Computed values

* Ba2LaSbO6 in R-3, P at the O position, 1 in 24: r2SCAN+D3(BJ)-ATM total magnetic moment per cell 1 Bohr magnetons, largest on-site spin moment 0.355 Bohr magnetons
* 2H-GaS, neutral Ga on the S site, 32-atom cell: r2SCAN+rVV10 (remark: doubtful: the moment doesn't fit the electron count, so bands are partly filled on this k-mesh) total magnetic moment per cell 0.667 Bohr magnetons, largest on-site spin moment 0.094 Bohr magnetons
* GeTiO4 in P-421m, Nb at the Ti position, 1 in 4: AM05 (remark: doubtful: the moment doesn't fit the electron count, so bands are partly filled on this k-mesh) total magnetic moment per cell 0.776 Bohr magnetons, largest on-site spin moment 0.355 Bohr magnetons
* ordered Ga0.25In0.75As in R3m, Sn at the As position (site 3 of 4), 1 in 16: DFT (PBE) (remark: doubtful) total magnetic moment per cell 0.496 Bohr magnetons, largest on-site spin moment 0.044 Bohr magnetons
* B2 NiGa, Mn at the Ni position, 1 in 16: DFT (PBE) (remark: doubtful) total magnetic moment per cell 1.331 Bohr magnetons
* TiMnO3 in R3c, neutral Mn on the Ti site, 40-atom cell: DFT (PBEsol) total magnetic moment per cell 2.998 Bohr magnetons, largest on-site spin moment 4.140 Bohr magnetons
* ordered LiTa0.5Nb0.5O3 in R3, Sn at the Ta position, 1 in 4: DFT (PBEsol) total magnetic moment per cell 1 Bohr magnetons, largest on-site spin moment 0.125 Bohr magnetons
* matlockite (PbFCl) in P4/nmm, S substituting for Cl, 1 in 8: DFT (r2SCAN) total magnetic moment per cell 0.997 Bohr magnetons, largest on-site spin moment 0.521 Bohr magnetons
* ordered WS1.25Se0.75 in P3m1, neutral W self-interstitial, 36-atom cell: PBE+D3(BJ) (remark: doubtful) total magnetic moment per cell 0.421 Bohr magnetons, largest on-site spin moment 0.076 Bohr magnetons
* ordered In0.75Al0.25P0.5Sb0.5 in R3m, neutral In vacancy (next to 1 P and 3 Sb), 32-atom cell: DFT (PBE) (remark: doubtful) total magnetic moment per cell 0.000 Bohr magnetons, largest on-site spin moment 0.000 Bohr magnetons
* WSeTe in P-6m2, Sc at the W position (next to 6 Se), 1 in 8: vdW-DF-C09 (remark: doubtful) total magnetic moment per cell 0.252 Bohr magnetons, largest on-site spin moment 0.058 Bohr magnetons
* CaSi2 in P4332, neutral Ca vacancy, 24-atom cell: PBE+D3 (remark: doubtful) total magnetic moment per cell 0.395 Bohr magnetons, largest on-site spin moment 0.010 Bohr magnetons
* Ge2SSe, Al substituting for Ge (next to 2 S and 1 Se) in a sheet, 12.5% Al: HSE03 (remark: doubtful) total magnetic moment per cell 0.500 Bohr magnetons, largest on-site spin moment 0.062 Bohr magnetons
* Ba2ZrSnO6 in P4/mmm, In substituting for Sn, 1 in 4: DFT (PBE) (remark: doubtful) total magnetic moment per cell 0.433 Bohr magnetons, largest on-site spin moment 0.016 Bohr magnetons
* Mg3H4O5 in P-3m1, neutral Mg vacancy (site 2 of 2), 48-atom cell: PBEsol+D3 total magnetic moment per cell 1.941 Bohr magnetons, largest on-site spin moment 0.303 Bohr magnetons
* alpha-cristobalite-like CO2 in P41212, neutral C vacancy, 24-atom cell: DFT (PBEsol) total magnetic moment per cell 3.999 Bohr magnetons, largest on-site spin moment 0.720 Bohr magnetons